orthorhombic Ca4AgAu3 (Pmm2) was studied in r2SCAN meta-GGA, where its states at Fermi level with spin-orbit coupling equals 0.61 per eV per atom.
tetragonal Mg3Au4In (P4/mmm) was studied in r2SCAN meta-GGA, where its states at Fermi level with spin-orbit coupling equals 0.25 per eV per atom.
hexagonal Sr2Mg12Au7 (P-6) was studied in r2SCAN meta-GGA, where its states at Fermi level with spin-orbit coupling equals 0.43 per eV per atom.
tetragonal BaIrAgGe (P4/nmm) was studied in r2SCAN meta-GGA, where its states at Fermi level with spin-orbit coupling equals 0.41 per eV per atom.